crystal	symmetry	system	functional	remark	result	experimental value
Na3ClI2	No. 164	+1.5% biaxial strain in the (0001) plane	DFT-PBE	-	strain normal to the (0001) plane -1.199 %	-
calcium hafnium nickel carbide (CaHfNi2C2)	No. 115	-2% biaxial strain in the (001) plane	DFT-PBE	-	density of states within about 0.2 eV of the Fermi level 0.448 states/eV per atom; mean in-plane stress, positive in tension -8.107 GPa	-
Mg2SnSiN4	No. 82	-	DFT (LDA)	-	hole mass (harmonic mean over directions) 1.042 m_e	-
MoWS4	P-6m2	+0.8% biaxial strain in the (0001) plane	optB88-vdW	-	electron effective mass 0.69 electron masses	-
AlTaO4	Cmmm	-1% biaxial strain in the (100) plane	DFT (LDA)	-	theoretical smallest direct gap 1.753 eV	-
YGe2TaO6	Fm-3m	-	DFT (LDA)	-	density 6.203 g/cm³; mean distance to the nearest neighbour 2.158 Å; lattice constant a 8.180 Å; mean distance from the Y site to its 6 nearest neighbours 2.140 Å	-
AuAg2Sn3 intermetallic	No. 42	-	DFT-PBEsol	-	formation energy -0.01 eV per atom	-
zirconium aluminum nitride (Zr4AlN3)	No. 194	-	MACE-MPA-0 (machine-learned potential)	-	bulk modulus 174 GPa	-
NaGdGa6 intermetallic	No. 123	-4.5% biaxial strain in the (110) plane	DFT-PBE	-	magnetic moment 0.88 μB per atom	-
2H-tungsten diselenide	No. 194	+2% uniaxial strain along [11-20]	PBE0	-	theoretical band gap 2.00 eV	WSe2 (P63/mmc): band gap 1.2 eV (n-type)
tantalum tungsten sulfide (TaWS4)	No. 187	-	revPBE	doubtful: it includes the strain energy of another functional's geometry	formation energy -0.81 eV per atom	-
titanium niobium vanadium nitride (Ti2NbVN4)	No. 12	-	DFT-PBEsol	-	shortest distance from Ti to its first shell of neighbours 2.033 Å; longest distance from Ti to its first shell of neighbours 2.165 Å	-
cadmium copper aluminum oxide (CdCuAl4O8)	No. 216	+1% biaxial strain in the (001) plane	vdW-DF	-	magnetic moment 0.07 μB per atom	-
zinc-blende AlP	F-43m	-	DFT-PBE	-	electron effective mass 0.33 electron masses	-
CdBe4S4Te	R3m	-	PET-OMat-S (machine-learned potential)	-	bulk modulus 58 GPa	-
ZrSi2N4	No. 6	-	DFT-PBE	-	mean distance from the Zr site to its 4 nearest neighbours 2.028 Å	-